DFT results

When K3FeO3 [C2/m, No. 12] is calculated with Boltzmann equation in r²SCAN (remark: without scattering by spins), the lattice thermal conductivity anisotropy κ_max/κ_min at 300 K (r2SCAN) is 1.57, the κ_lat along the lowest-conductivity axis (T = 300 K, r²SCAN) is 1.10 W m-1 K-1 and the average lattice thermal conductivity at 300 K from the Boltzmann transport equation with r2SCAN is 1.36 W m-1 K-1.

When Rb3FeO3 [C2/m, No. 12] is calculated with Boltzmann equation in r²SCAN (remark: without scattering by spins), the lattice thermal conductivity anisotropy κ_max/κ_min at 300 K (r2SCAN) is 1.6, the κ_lat along the lowest-conductivity axis (T = 300 K, r²SCAN) is 0.72 W m-1 K-1 and the average lattice thermal conductivity at 300 K from the Boltzmann transport equation with r2SCAN is 0.93 W m-1 K-1.

We ran Boltzmann equation in r²SCAN on molybdenum(III) oxide (Mo2O3) [R-3c, No. 167] (remark: without scattering by electrons) and found that its lattice thermal conductivity anisotropy κ_max/κ_min at 300 K (r2SCAN) is 1.41, its κ_lat along the lowest-conductivity axis (T = 300 K, r²SCAN) is 34.46 W m-1 K-1 and its average lattice thermal conductivity at 300 K from the Boltzmann transport equation with r2SCAN is 39.13 W m-1 K-1.

When Cu3AsSe2S2 [Pmn21, No. 31] is calculated with Boltzmann equation in r²SCAN (remark: without scattering by electrons), the lattice thermal conductivity anisotropy κ_max/κ_min at 300 K (r2SCAN) is 1.23, the κ_lat along the lowest-conductivity axis (T = 300 K, r²SCAN) is 2.31 W m-1 K-1 and the average lattice thermal conductivity at 300 K from the Boltzmann transport equation with r2SCAN is 2.65 W m-1 K-1.

We ran Boltzmann equation in r²SCAN on La6Ge3N2 [I4/mmm, No. 139] (remark: without scattering by electrons; metallic, and in good metals electrons carry most of the heat; the lattice part leaves out scattering by electrons, so may be too high) and found that its lattice thermal conductivity anisotropy κ_max/κ_min at 300 K (r2SCAN) is 1.55, its κ_lat along the lowest-conductivity axis (T = 300 K, r²SCAN) is 1.15 W m-1 K-1 and its average lattice thermal conductivity at 300 K from the Boltzmann transport equation with r2SCAN is 1.57 W m-1 K-1.

We ran Boltzmann equation in r²SCAN on pyrophanite (manganese titanate) (remark: without scattering by spins) and found that its lattice thermal conductivity anisotropy κ_max/κ_min at 300 K (r2SCAN) is 1.15, its κ_lat along the lowest-conductivity axis (T = 300 K, r²SCAN) is 7.16 W m-1 K-1 and its average lattice thermal conductivity at 300 K from the Boltzmann transport equation with r2SCAN is 7.86 W m-1 K-1.

When Mg3IrO6 [R-3] is calculated with Boltzmann equation in r²SCAN (remark: without scattering by spins), the lattice thermal conductivity anisotropy κ_max/κ_min at 300 K (r2SCAN) is 1.09, the κ_lat along the lowest-conductivity axis (T = 300 K, r²SCAN) is 5.12 W m-1 K-1 and the average lattice thermal conductivity at 300 K from the Boltzmann transport equation with r2SCAN is 5.43 W m-1 K-1.

When Ac2MnO5 [Pnma, No. 62] is calculated with Boltzmann equation in r²SCAN (remark: without scattering by spins), the lattice thermal conductivity anisotropy κ_max/κ_min at 300 K (r2SCAN) is 1.98, the κ_lat along the lowest-conductivity axis (T = 300 K, r²SCAN) is 1.22 W m-1 K-1 and the average lattice thermal conductivity at 300 K from the Boltzmann transport equation with r2SCAN is 1.76 W m-1 K-1.

When NiVO4 [C2/m, No. 12] is calculated with Boltzmann equation in r²SCAN (remark: without scattering by electrons or spins), the lattice thermal conductivity anisotropy κ_max/κ_min at 300 K (r2SCAN) is 1.85, the κ_lat along the lowest-conductivity axis (T = 300 K, r²SCAN) is 5.79 W m-1 K-1 and the average lattice thermal conductivity at 300 K from the Boltzmann transport equation with r2SCAN is 8.83 W m-1 K-1.

When Na3NiO3 [P-1, No. 2] is calculated with Boltzmann equation in r²SCAN (remark: without scattering by spins), the lattice thermal conductivity anisotropy κ_max/κ_min at 300 K (r2SCAN) is 1.25, the κ_lat along the lowest-conductivity axis (T = 300 K, r²SCAN) is 2.35 W m-1 K-1 and the average lattice thermal conductivity at 300 K from the Boltzmann transport equation with r2SCAN is 2.65 W m-1 K-1.